{"compound": "VTiCN", "space_group": "#109", "method": "SevenNet-l3i5 (machine-learned potential)", "heat of formation [eV atom⁻¹]": -1.05}